Calculated properties

trigonal CdCuCsS2 in P3m1 by r2SCAN+rVV10 → E_form -0.82 eV atom⁻¹
tetragonal MgBa2Si in P4/nmm by PBE → E_form -0.26 eV atom⁻¹
Sr7Tl6Br2 in I4/mmm by r2SCAN+rVV10 → E_form -0.87 eV atom⁻¹
cubic BaLiI3 in Pm-3m by r2SCAN → E_form -1.66 eV atom⁻¹
Na7Pd4As in P4/mmm by r2SCAN → E_form -0.08 eV atom⁻¹
tetragonal Al3InSb4 in I-42m by r2SCAN+rVV10 → E_form -0.23 eV atom⁻¹
orthorhombic Ga2Zn7H2Te9 in Amm2 by r2SCAN → E_form -0.45 eV atom⁻¹
monoclinic MoSrNaN3 in Cc by BEEF-vdW → E_form -0.68 eV atom⁻¹
HgAsO3 in P-31m by r2SCAN → E_form -1.05 eV atom⁻¹
rhombohedral BaPb2As2O8 in R-3m by r2SCAN → E_form -1.78 eV atom⁻¹
LiBiCl4 in P-1 by r2SCAN+rVV10 → E_form -1.49 eV atom⁻¹
Ru2Ga2Al in I4/mmm by r2SCAN → E_form -0.49 eV atom⁻¹